Calculated properties

compound, symmetry, system, theory, result
Ta4SiSe8, F-43m, "(001) surface, 5.2 Å film", r2SCAN, DOS near E_F (about ±0.2 eV) 0.533 states/eV per atom
MnPt4Ni5, P4/m, -, PBEsol, DOS near E_F (about ±0.2 eV) 1.418 states/eV per atom; spin polarization P close to the Fermi level -24.03 %; G_H 95.76 GPa; E_Hill 251.9 GPa; elastic modulus C11 346.5 GPa; elastic modulus C12 170.3 GPa
(001)-oriented tetragonal CrNi₂ surface, I4/mmm, t_film = 16.0 Å, HSE06, DOS near E_F (about ±0.2 eV) 0.761 states/eV per atom
tetragonal RhTi₃Zn₂, P4mm, -, PBEsol, DOS near E_F (about ±0.2 eV) 0.702 states/eV per atom; G_H 55.72 GPa; E_Hill 147.9 GPa; elastic modulus C11 175.8 GPa; elastic modulus C12 135.8 GPa; elastic modulus C13 125.3 GPa
(110)-oriented orthorhombic Cu₂Ge₃Sr₃ surface, Cmcm, t_film = 7.9 Å, HSE12s, DOS near E_F (about ±0.2 eV) 0.643 states/eV per atom
(110)-oriented tetragonal CrMo₄ surface, I4/m, t_film = 14.6 Å, r2SCAN, DOS near E_F (about ±0.2 eV) 0.735 states/eV per atom
(0001)-oriented trigonal Ir₂RuSi₂ surface, P3̄m1, t_film = 10.2 Å, r2SCAN, DOS near E_F (about ±0.2 eV) 0.538 states/eV per atom
(112̄0)-oriented rhombohedral PtTeY₂ surface, R3̄m, t_film = 10.2 Å, PBEsol, DOS near E_F (about ±0.2 eV) 0.561 states/eV per atom
rhombohedral C₂MoTaV, R3m, -, r2SCAN, DOS near E_F (about ±0.2 eV) 0.615 states/eV per atom
BaSr2Ga2Si2, Immm, -, r2SCAN+SOC, DOS near E_F (about ±0.2 eV) 0.294 states/eV per atom
(010)-oriented monoclinic barium disilicide surface, C2/m, t_film = 10.4 Å, HSE06, DOS near E_F (about ±0.2 eV) 0.197 states/eV per atom
(001)-oriented tetragonal AuZr₈ surface, I4/mmm, t_film = 8.4 Å, PBEsol, DOS near E_F (about ±0.2 eV) 1.098 states/eV per atom